According to LDA, the (110) surface of MgSc3Ru2 (space group P4/mmm) (4.5 Å film) has a work function φ of 4.00 eV. At the WC level, a Pb-on-Sn substitution (PbSn) (8-fold site) in intermetallic In5Ga2Sn4 (space group No. 12) (1 out of 12) (remark: doubtful) shows a density of states within about 0.4 eV of the Fermi energy of 0.452 states/eV per atom. At the HSE06 level, the intermetallic Ti5In6(001) surface (space group No. 71) (slab thickness = 19.8 Å) (remark: doubtful: it includes the strain energy of another functional's geometry) shows a specific surface energy of 1.46 J m⁻². At the PBEsol level, the (100) surface plane of vanadium hafnium tantalum oxide (VHfTaO6) (space group No. 102) (slab thickness = 7.1 Å) shows a specific surface energy of 1.24 J m⁻². At the r2SCAN level, intermetallic Mn4FeCo3Al4 (space group No. 107) (remark: doubtful: it relaxed to a cell whose proportions differ from the given one's by over 8%) shows a K0 of 109 GPa. At the LDA level, the CsBH4(001) surface (space group No. 216) (slab thickness = 14.4 Å) (remark: doubtful: it includes the strain energy of another functional's geometry) shows a specific surface energy of 0.13 J m⁻². According to PBEsol, the (110) surface plane of platinum zinc silicide (Pt2ZnSi2) (space group No. 12) (slab thickness = 16.5 Å) has a specific surface energy of 1.49 J m⁻². According to PET-OMat-S (machine-learned potential), an I-on-Se substitution (I_{Se}) (site 2 of 7) in V2Pt2SSe7 (space group No. 6) (1 out of 14) (remark: doubtful: it includes the strain energy of another functional's geometry) has a substitution energy E_sub of 0.21 eV. At the r2SCAN level, the (010) surface plane of cadmium sulfide (CdS) (space group No. 59) (slab thickness = 19.1 Å) shows a calculated band gap of 1.84 eV. In the lab, bulk CdS (phase not stated) shows a band gap of 2.4 eV (bulk macrocrystals). At the HSE06 level, intermetallic Nb4W3 (space group No. 166) shows a density of states within about 0.2 eV of the Fermi energy of 0.724 states/eV per atom. According to SevenNet-0 (machine-learned potential), rubidium potassium vanadium chloride (Rb2KV3Cl18) (space group No. 44) has a K0 of 9 GPa. At the HSE06 level, the (100) surface plane of barium indium telluride (BaIn2Te4) (space group No. 125) (slab thickness = 12.7 Å) shows a calculated smallest valence-to-conduction band gap at the same k-point of 2.027 eV. According to r2SCAN, niobium tungsten aluminum carbide (Nb2WAlC2) (space group No. 156) has a density of states within about 0.4 eV of the Fermi energy of 0.404 states/eV per atom. According to PBEsol, strontium arsenide (Sr3As2) (space group No. 164) has an electron effective mass m* of 0.42 m0. At the HISS+SOC level, the intermetallic WCr(001) surface (space group No. 74) (slab thickness = 17.0 Å) (remark: doubtful: it includes the strain energy of another functional's geometry) shows a specific surface energy of 3.87 J m⁻². According to PET-MAD-S 1.6 (machine-learned potential), Ba2GeNAs (space group No. 11) has a volume of 26.7 A^3/atom.